a-InGaZnO (In:Ga:Zn = 3:1:1), metal with a share of the trapped electrons at an O vacancy (charge 0) / r2SCAN ΔSCF (remark: not checked against measurements; a learned potential made the glass; some sites may ionize in a larger cell; some sites aren't minima in HSE06; some sites include a lasting rearrangement of the glass) / In 3d BE shift vs. the defect-free film's In mean (average of 39 In sites) -0.24 eV / In 3d XPS binding-energy shift from the element's average in the defect-free film (lowest of 39 sites occupied by In) -0.79 eV / In 3d chemical shift with respect to the average In 3d binding energy in the defect-free film, highest of 39 sites where that atom is indium 0.19 eV / In 3d XPS BE shift variability between sites where the probed atom is In (1 SD, n = 39) 0.24 eV / avg. ΔBE(In 3d) (6 sites bonded to 3 O, vs. mean In BE of the defect-free film) -0.13 eV / avg. ΔBE(In 3d) (24 sites bonded to 4 O, vs. mean In BE of the defect-free film) -0.25 eV